DFT results

Compound & Symmetry & Method & Hf-site bond length averaged over the 7 nearest neighbours [Å] \\
\hline
ordered Hf$_{0.25}$Zr$_{0.75}$Si & No. 6 & GGA-PBEsol & 2.755 \\
monoclinic hafnium oxide & No. 14 & GGA-PBE & 2.153 \\
ZrHfO4 & P21 & LDA & 2.118 \\
ordered Zr$_{0.5}$Hf$_{0.5}$Si & No. 6 & GGA-PBEsol & 2.745 \\
SnHfS$_{4}$ & No. 7 & GGA-PBEsol & 2.595 \\
MoHf$_{3}$Si$_{4}$ & No. 6 & GGA-PBE & 2.738 \\